According to r²SCAN+rVV10, regular Al–O bond, near-interface, Al2O3 on GaN(0001) (1.1 Å into the amorphous Al2O3 from interface 2, the N face, (000-1), of GaN against Al2O3, total charge 0, reaction: among the atoms of Al-O + HF, a step that breaks Al-O and O-H and forms Al-O and O-H) (remark: one path at one site in one model; not checked against measurements) has an energy of reaction (final minus initial state) of 0.39 eV. According to HISS, V_O near the SiO2/4H-SiC interface, polar (0001) and (000-1) faces (1.2 Å into the amorphous SiO2 from interface 2, the C face, (000-1), of 4H-SiC against SiO2, total charge 0, reaction: among the atoms of Si-Si + H2, a step that breaks H-H and forms Si-H and Si-H) (remark: one path at one site in one model; not checked against measurements) has an energy of reaction (final minus initial state) of -2.31 eV. According to HSE, a Ge dangling bond (backed by two Si and one Ge) near the interface of SiO2 on relaxed Si0.5Ge0.5(001) (1.4 Å into the Si0.5Ge0.5 from interface 1, total charge 0, reaction: Ge-Cl + H2O → Ge-OH + HCl) (remark: one path at one site in one model; not checked against measurements) has an energy of reaction (final minus initial state) of 0.76 eV. According to HISS, DB_As (back bonds to two Ga) near the interface between Al2O3 and (001)-oriented GaAs with As termination (0.7 Å into the GaAs from interface 1, the upper As-terminated (001) face of GaAs against Al2O3, total charge 0, reaction: among the atoms of As• + NH3, a step that breaks As-As, Al-N and N-H and forms As-N, As-H and Al-N) (remark: one path at one site in one model; the dangling bond's spin starts on another atom; not checked against measurements) has an energy of reaction (final minus initial state) of 0.84 eV. At the HSE level, a C dangling bond back-bonded to three Si atoms near the Al2O3/4H-SiC(0001) interface (0.9 Å into the 4H-SiC from interface 2, the C face, (000-1), of 4H-SiC against Al2O3, total charge +1, reaction: among the atoms of C-H + H on an anion, a step that breaks C-H, C-Al, O-Al and O-H and forms C-H, C-H, O-Al, Al-O, O-Al, Al-H and Al-O) (remark: one path at one site in one model; not checked against measurements) shows an energy of reaction (final minus initial state) of 0.95 eV. At the r²SCAN+rVV10 level, an unsaturated bond on a Ga atom bonded to three N atoms, close to the interface of SiO2 on the polar faces of Al0.25Ga0.75N (0.6 Å into the Al0.25Ga0.75N from interface 1, the metal face, (0001), of Al0.25Ga0.75N against SiO2, total charge 0, reaction: among the atoms of Ga-H + H2O, a step that breaks Ga-H and O-H and forms Ga-O and H-H) (remark: one path at one site in one model; not checked against measurements) shows an energy of reaction (final minus initial state) of 0.97 eV. According to HSE, a regular O atom near the interface of Al2O3 on As-terminated In0.5Ga0.5As(001) (1.5 Å into the amorphous Al2O3 from interface 1, the upper As-terminated (001) face of In0.5Ga0.5As against Al2O3, total charge +1, reaction: H in a bond of the channel → H on the interface's O) (remark: one path at one site in one model; an end point may not be fully relaxed; the path dips below its start; the reactants have a lower arrangement; not checked against measurements) has an energy of reaction (final minus initial state) of -0.57 eV. At the HISS level, a regular O atom near the interface of amorphous SiO2 on β-Ga2O3(-201) (1.4 Å into the amorphous SiO2 from interface 1, total charge +1, reaction: among the atoms of O-H, a step that breaks Ga-O and O-H and forms O-H) (remark: one path at one site in one model; the products have a lower arrangement; not checked against measurements) shows an energy of reaction (final minus initial state) of 0.48 eV.